Simulation summary

compound	space group	method	remark	result
Bi2O4V	I4/mmm	r²SCAN+U+rVV10	-	total magnetic moment per atom 0.00 μB per atom
BiScIrO6	P321	r²SCAN+rVV10	-	volume per atom 12.7 Å³/atom
AlH4Y3	P4/mmm	r2SCAN	-	volume per atom 14.8 Å³/atom
ordered Cs0.5Li0.5Cl	P4/nmm	PBE0	the crystal is unstable	width of the stable potential window against lithium 3.85 V
Ag3GaO5Si	P-3m1	r2SCAN	-	volume per atom 17.8 Å³/atom
Sr3La2Sb4	Pc	r2SCAN	-	calculated direct band gap 0.60 eV
Ni4SbAs3	Cmcm	PBEsol	-	total magnetic moment per atom 0.00 μB per atom
Bi2FeO6	P-3	r²SCAN+U	-	ΔEf -1.20 eV/atom
Ga3O6Sc	P2/m	r2SCAN	-	density ρ 5.22 g/cm^3; ΔE vs. competing phases 6 meV atom⁻¹; cohesive energy 5.48 eV/atom
AlGe2N3	Pca21	r2SCAN	-	calculated energy gap 2.26 eV
Gd2MgO4	Pnma	r2SCAN	the magnetic order is undecided	maximum local magnetic moment 6.85 μ_B; μ0M 0.00 T; min(E_non-FM) − EFM -3 meV per magnetic atom
BiW2O7	P2/c	r²SCAN+U	-	elastic shear modulus 66 GPa; elastic modulus (E) 162 GPa